First-principles data

| Formula | Symmetry | Case | Functional | Remark | Result |
|---|---|---|---|---|---|
| Re2Si | I4/mmm | - | r²SCAN | - | magnetization M 0.00 μ_B/atom |
| Be₂P₂Se₆ | P-1 | - | HSE06+D3 | - | ΔHf -0.30 eV/atom |
| Li2CdCl4 | Cmmm | - | r²SCAN | - | self-trapping energy for holes 0.71 eV; hole polaron level above the VBM 2.64 eV |
| OFF-type SiO2 at 355 K and 1 bar | - | SF6 alone | VASP (PBE-D3) | - | −ΔH_ads 41.3 kJ mol⁻¹; diffusion barrier 0.704 RT |
| copper protactinium telluride (Cu₃PaTe₄) | P-43m | - | r2SCAN+rVV10 | - | density 6.89 g/cm^3; E_hull (compound itself excluded from the hull) 216 meV per atom; cohesive energy 3.91 eV/atom |
| Ba-Al compound Ba₃Al₅ | P6₃/mmc | - | r²SCAN | - | ΔHf -0.29 eV/atom |
| BiCuSe2 | P63mc | (0001) surface | r2SCAN+rVV10 | may be polar | specific surface energy 0.34 J m-2 |
| cesium sodium yttrium chloride (CsNa₂YCl₆) | Pc | - | r2SCAN+rVV10 | - | calculated minimum direct band gap 5.69 eV |
| mercury zirconium titanium sulfide (HgZr₂TiS₆) | P3m1 | - | r²SCAN | - | atomic volume 23.9 Å³ per atom |
| GaN: the GaN(10−10) surface with 1 B and 2 O added, and 1 N removed, structure f4c559 | - | - | Our DFT code (PBEsol) | - | energy referenced to the starting point -4.99 eV |
| strontium aluminum oxide (SrAl₂O₄) | Pnma | - | r²SCAN | - | self-trapping energy for holes 0.71 eV; hole polaron level above the VBM 2.01 eV |
| CuBa₂O₂I | Pmmn | - | r2SCAN+rVV10 | without LO-TO splitting | highest phonon wavenumber at q = 0 (without LO–TO splitting) 666 cm-1 |
| samarium cobalt germanide (Sm₃Co₂Ge₄) | C2/m | - | r²SCAN | 4f moments left out | magnetization M 0.00 μ_B/atom |
| magnesium zinc chloride (Mg₂ZnCl₆) | I-42d | - | r²SCAN | - | magnetization M 0.00 μ_B/atom |
| CuGeI₃ | P2₁/m | - | r2SCAN+rVV10 | - | density 5.41 g/cm^3; cohesive energy 2.75 eV/atom |
| gadolinium zirconium antimonide (GdZrSb) | I4/mmm | - | r2SCAN+rVV10 | the magnetic order is undecided | magnetization M 2.61 μ_B/atom |